{"compound": "Ba₃Ge₂P₄", "space_group": "P2₁/c, monoclinic", "method": "HSE06 with spin-orbit coupling where it matters, at 300 K", "density-of-states mass of the electrons in HSE06 [mₑ]": 1.89}
{"compound": "ZnAu2SnS4", "space_group": "I-42m", "method": "HSE06 with spin-orbit coupling where it matters, at 300 K", "density-of-states mass of the electrons in HSE06 [mₑ]": 0.09}
{"compound": "ScNbNi₂Sn₂", "space_group": "R3m, rhombohedral", "method": "HSE06 with spin-orbit coupling where it matters, at 300 K", "density-of-states mass of the electrons in HSE06 [mₑ]": 1.99}
{"compound": "Cd₅SeS₄", "space_group": "P2₁, monoclinic", "system": "carriers: electrons", "method": "HSE06 with spin-orbit coupling where it matters, at 300 K", "density-of-states mass of the electrons in HSE06 [mₑ]": 0.16}
{"compound": "TlAlTe₂", "space_group": "I4/mcm, tetragonal", "method": "HSE06 with spin-orbit coupling where it matters, at 300 K", "density-of-states mass of the electrons in HSE06 [mₑ]": 0.42}
{"compound": "Ba₂SmInSe₅", "space_group": "Cmc2₁, orthorhombic", "method": "HSE06 with spin-orbit coupling where it matters, at 300 K", "remark": "without spin-orbit coupling", "density-of-states mass of the electrons in HSE06 [mₑ]": 0.26}
{"compound": "rock-salt PbTe", "space_group": "Fm-3m", "system": "carriers: electrons", "method": "HSE06 with spin-orbit coupling where it matters, at 300 K", "density-of-states mass of the electrons in HSE06 [mₑ]": 0.14}
{"compound": "K₂Zn₃S₄", "space_group": "Ibam, orthorhombic", "method": "HSE06 with spin-orbit coupling where it matters, at 300 K", "density-of-states mass of the electrons in HSE06 [mₑ]": 0.27}